Formula & Case & Functional & Result \\
\hline
polar orthorhombic (Pca21) ZrO2 with Mg on 3.12% of the cation sites, compensating vacancies on 1.56% of the O sites and uncompensated vacancies on 1.56% of the O sites & stress-free, one quasi-random Zr31MgO62 cell & r²SCAN+rVV10 & average Bader charge of Mg 1.77 e; average Bader charge of Zr 2.65 e; average Bader charge of O -1.35 e \\
AlN (wurtzite), Mg content 37.5% and W content 12.5% of cation sites & cell and ions relaxed to zero stress, single Al$_{24}$Mg$_{18}$W$_{6}$N$_{48}$ SQS cell & r²SCAN+rVV10 & average Bader charge of Mg 1.70 e \\